First-principles data

* GaLuB2O6 [No. 148]: hybrid DFT (HSE06) (remark: doubtful: it includes the strain energy of another functional's geometry) energy of mixing ΔE_mix (reference states: LuBO3 and GaBO3, both in space group R-3c) -2.394 meV/atom